DFT results

a-SrTiO<sub>3</sub>, reaction Sr-O + H2 → Sr-H + H-O of one molecule with one Sr-O bond, site: 2.59 Å Sr–O bond (typical), attacked Sr CN 7 (O), leaving O with 1 Ti and 3 Sr neighbours at 89°, 97° and 110° to the bond, transition state by r2SCAN+rVV10 (remark: a learned potential made the glass; other bonds change too; reducing the cations instead may be far more favourable; the attacked bond doesn't fully break) => atoms-in-molecules (AIM) charge on the Sr undergoing attack 1.62 e, partial charge (Bader) on the leaving O -1.29 e, Bader charge q of the attacking H from the incoming molecule -0.52 e, transferred-H Bader charge 0.46 e